Calculated properties

| formula | symmetry | case | theory | remark | result |
|---|---|---|---|---|---|
| Zn3MoN4 | Pmn21 | - | mBJ | - | calculated largest energy gap near the Fermi level 2.640 eV; calculated highest occupied to lowest unoccupied eigenvalue gap 2.640 eV |
| Al$_5$Mn$_2$ | #166 | substitutional chromium impurity at the manganese site, 1 out of 8 | DFT (r2SCAN) | - | near-Fermi-level density of states (DOS, window half-width ≈ 0.4 eV) 0.485 states/eV per atom |
| PdIn | P6/mmm | neutral He interstitial, 36-atom cell, In-rich | SOGGA | doubtful: it includes the strain energy of another functional's geometry | formation energy 0.53 eV |
| Nb8V2Mo | - | (100) film, about 8 Å thick (on the ordered crystal's own axes), with Ta for the outermost V | DFT (r2SCAN) | - | work function Φ 3.80 eV |
| Zr | Fm-3m | (110) surface, 11.0 Å film | hybrid DFT (HSE06) | - | near-Fermi-level density of states (DOS, window half-width ≈ 0.2 eV) 1.066 states/eV per atom |
| BiSr$_2$F$_2$ (101) | #139 | 3.9 Å thin film | r2SCAN+SOC | - | near-Fermi-level density of states (DOS, window half-width ≈ 0.2 eV) 0.438 states/eV per atom |
| Mo$_2$WTa (010) | #71 | 6.7 Å thin film | EAM (force field) | - | γ$_{surf}$ 2.28 J/m² |
| Cu2MoWO7 | No. 2 | - | hybrid DFT (HSE06) | doubtful: it includes the strain energy of another functional's geometry | mixing energy relative to Cu$_2$Mo$_2$O$_7$ and Cu$_2$W$_2$O$_7$ in the P$\bar{1}$ structure 1.016 meV per atom |
| InNiMg (100) | #62 | 4.3 Å thin film | DFT (r2SCAN) | - | mean NN distance 2.470 Å; slab thickness between the outermost nuclei 2.641 Å; minimum atomic pair distance r$_{min}$ 2.446 Å |
| NbTa$_5$ | #166 | - | MACE-MPA-0 (machine-learned potential) | - | Hill shear modulus 66.42 GPa; aggregate Young's modulus Y (VRH) 181.1 GPa; maximum phonon frequency at Γ (simulation cell) 210.9 cm^-1; mixing energy relative to Nb and Ta in the Fd$\bar{3}$m structure -5.498 meV per atom; Poisson's ratio (Voigt–Reuss–Hill average) 0.363; aggregate compressional wave velocity V$_P$ 4.583 km s⁻¹ |
| BaSrCa4P2Sb2 | No. 107 | - | hybrid DFT (HSE06) | - | ρ$_{calc}$ 3.115 g/cm³; mean NN distance 2.897 Å; lattice parameter along the a axis 7.459 Å; lattice parameter c 13.23 Å; mean nearest-neighbour (NN) separation for barium 3.043 Å; mean nearest-neighbour (NN) separation for strontium 2.943 Å |
| zinc-blende ZnS | #216 | substitutional silicon impurity at the zinc site, 1 out of 16 | DFT (r2SCAN) | - | substitution energy E$_{sub}$ 3.58 eV |
| ordered Ge$_{0.125}$Si$_{0.875}$ | #160 | neutral germanium vacancy defect (site 1 of 2), 48-site supercell | DFT (PBEsol) | - | calculated highest occupied to lowest unoccupied eigenvalue gap 0.000 eV |
| MnAu4Ag | P4/mmm | - | BEEF-vdW | not the ground state | total magnetic moment per atom 0.72 μ_B/atom |
| hexagonal HoH$_3$O$_3$ (0001) | - | 3.5 Å thin film | PBEsol+SOC | - | max. atomic spin moment m$_s$ 3.744 Bohr magnetons; maximum absolute m$_{orb}$ over all atomic sites 4.086 Bohr magnetons |
| Zn$_6$Au$_8$FeMn | #139 | - | PBEsol+DMFT | - | largest long-lived d-shell local moment in the paramagnetic state 3.870 Bohr magnetons; maximum instantaneous local moment of a d shell 3.958 Bohr magnetons |
| In$_5$Hf$_6$Sb | #65 | - | DFT (PBEsol) | without LO-TO splitting | highest Γ-point phonon frequency 175 cm^-1 |
| A15 Mo3Al | Pm-3n | Fe substituting for Mo, 16.7% Fe | DFT (LDA) | - | near-Fermi-level density of states (DOS, window half-width ≈ 0.4 eV) 0.663 states/eV per atom |
| CuLuAs$_2$ | #129 | substitutional manganese impurity at the copper site, 1 out of 8 | vdW-DF-cx | doubtful: it includes the strain energy of another functional's geometry | substitution energy E$_{sub}$ 0.14 eV |
| InMg$_2$Ba$_6$ | #69 | - | PET-MAD-S 1.6 (machine-learned potential) | - | heat of formation -0.17 eV/atom |
| AgScLa$_2$ | #99 | - | r2SCAN+SOC | - | near-Fermi-level density of states (DOS, window half-width ≈ 0.4 eV) 1.335 states/eV per atom |
| Zr5Ga2Sb | Fmmm | neutral Ga-on-Zr antisite (11-fold site), 32-atom cell, from the pure elements | hybrid DFT (HSE06) | doubtful: it includes the strain energy of another functional's geometry | formation energy 1.02 eV |
| Cu$_2$PtMn | #139 | - | PET-OMat-S (machine-learned potential) | - | minimum optical phonon frequency ω$_{min}$ at the Γ point (imaginary modes negative) 137.9 cm^-1 |
| SrPdMnGe2 | I-4m2 | - | PET-OMat-S (machine-learned potential) | - | elastic stiffness coefficient c$_{44}$ 53.80 GPa; Poisson's ratio (Voigt–Reuss–Hill average) 0.268; aggregate compressional wave velocity V$_P$ 4.559 km s⁻¹; v$_t$ (polycrystal) 2.565 km s⁻¹; θ$_D$^el 317.9 K |
| TiIrPdCu | F-43m | (110) surface, 10.7 Å film | SevenNet-l3i5 (machine-learned potential) | - | γ$_{surf}$ 1.35 J/m² |
| Al$_6$Co$_5$Ru | #12 | substitutional iridium impurity at the cobalt site (site 1 of 3), 1 out of 15 | HSEsol | - | near-Fermi-level density of states (DOS, window half-width ≈ 0.4 eV) 0.132 states/eV per atom |
| Nb2CSi | P63/mmc | - | DFT (PBEsol) | - | heat of formation -0.65 eV/atom |
| Mo$_3$HfSe$_2$Te$_6$ | #156 | substitutional bromine impurity at the tellurium site (site 6 of 6), 1 out of 24 | r2SCAN+rVV10 | - | near-Fermi-level density of states (DOS, window half-width ≈ 0.4 eV) 0.208 states/eV per atom |
| Zr$_4$AsN$_2$S (11$\bar{2}$0) | #187 | 8.4 Å thin film | r2SCAN+D3(BJ) | - | γ$_{surf}$ 2.11 J/m² |
| Bi2Sb4STe8 | Cm | sheet, 2 layers | DFT (LDA) | - | conduction band minimum below the vacuum level 4.78 eV |
| Pd$_5$NiTi$_2$ | #139 | - | DFT (r2SCAN) | - | ρ$_{calc}$ 9.965 g/cm³; mean NN distance 2.720 Å; lattice parameter along the a axis 5.466 Å; lattice parameter c 7.659 Å; Pd–neighbour distance averaged over the 12 closest atoms 2.725 Å; Ni–neighbour distance averaged over the 12 closest atoms 2.725 Å |
| cesium monouranate (100) | #139 | 10.9 Å thin film | hybrid DFT (HSE06) | - | γ$_{surf}$ 0.43 J/m² |